Crystal  Space group  System  Theory  Remark  Result
SiO₂(101) (α-cristobalite, 4.9 single silanols/nm²)  -  those unreacted O-H bonds that were held in place (4 per cell) around the step O-H* + HfCp2Me2 → O-Hf(C5H5)2Me* + CH4, slab model with a cell area of 1.6 nm²  finite-field PBEsol  not checked against measurements; each bond is taken as a local mode  summed infrared intensity of their stretches (before the step, field normal to the surface) 24 km/mol
α-alumina  R3̄c  defect pair of a substitutional F impurity at the O site and a substitutional Zn impurity at the Al site, charge +1, spin 1/2, about C1 symmetry, nucleus: O with 3 Al at 1.88 to 1.89 Å and 1 Zn at 2.17 Å, 2.57 Å from the atom with the most spin  r2SCAN on HSE06 geometries  in a test radical the isotropic part was over 25% off the all-electron value  isotropic ¹⁷O hyperfine coupling a -14.4 MHz; axial ¹⁷O hyperfine coupling b (A∥ = a + 2b) -11.2 MHz
hydroxylated monoclinic HfO2(-111), with 2.3 terminal OH and 2.3 bridging OH per nm²  -  C atom (in C8H20N2OTa; bonded to 2 H, N and C; one of 2 alike) of the adsorbed product of the step O-Ta(NtBu)(NEt2)2* + H2O → O-Ta(NtBu)(NEt2)(OH)* + HNEt2 (earlier: Ta(NtBu)(NEt2)3 binds at O-H and loses NEt2 as HNEt2), coverage 0.76 per nm²  r2SCAN on r2SCAN+rVV10 geometries  the product may have lower forms  Bader charge of C (ground state) 0.39 e; Bader charge of C (with the core hole, counting its charge) -0.73 e; adsorbate's gain of Bader electrons with the core hole (which overstates the charge transfer) 0.16; range of the initial-state C 1s shifts over the like atoms (highest less lowest) 0.24 eV
Ti(CH3NCH2)(N(CH3)2)Cl2 adsorbed on Si-terminated C49-TiSi2(021) (axes a < c < b)  -  -  rev-vdW-DF2  -  shortest bond from adsorbate Cl to surface Ti 2.61 Å; Ti-C bond length within the adsorbate 2.59 Å; longest Ti-N bond length within the adsorbate 2.10 Å; longest C-N bond length within the adsorbate 1.48 Å; longest Ti-Cl bond length within the adsorbate 2.40 Å